DFT results

a single Zn adatom at a close-packed step of Ag(100) was studied in r2SCAN+rVV10 (remark: this method missed its lab check on barriers; a lower route may have been missed), where its step-descent barrier by hopping, from the upper step edge equals 0.465 eV.

a single Co adatom at an A step (with a square microfacet) of Zr(0001) was studied in DFT-PBEsol (remark: the same calculation in r2SCAN+rVV10 missed its lab check on barriers; relaxed in another spin state, of nearly the same energy; functionals disagree on its spin), where its step-descent barrier by hopping, from the upper step edge equals 0.315 eV and its Schwoebel barrier for hopping over the step edge (descent saddle less terrace saddle) equals -0.145 eV.